{"compound": "Ca2MnPd7P3", "space_group": "I-4m2", "system": "neutral Pd vacancy (site 1 of 4), 26-atom cell, from the pure elements", "method": "PBEsol", "defect formation enthalpy ΔHf [eV]": 1.83}
{"compound": "Cd₂Zn₂SeTe₃", "space_group": "Pm", "system": "neutral cadmium vacancy (V_Cd) (next to 2 Se and 2 Te), 32 atoms per supercell, pure elements as reference", "method": "BEEF-vdW", "remark": "doubtful: it includes the strain energy of another functional's geometry", "defect formation enthalpy ΔHf [eV]": 2.21}
{"compound": "CaCo₆Sb₄", "space_group": "P-6m2", "system": "neutral cobalt vacancy (V_Co) (11-fold site), 33 atoms per supercell, pure elements as reference", "method": "SevenNet-0 (machine-learned potential)", "defect formation enthalpy ΔHf [eV]": 0.17}
{"compound": "CsCdZn3As3", "space_group": "Pmm2", "system": "neutral Cd interstitial, 32-atom cell, from the pure elements", "method": "HSE06", "remark": "doubtful: it includes the strain energy of another functional's geometry", "defect formation enthalpy ΔHf [eV]": 2.87}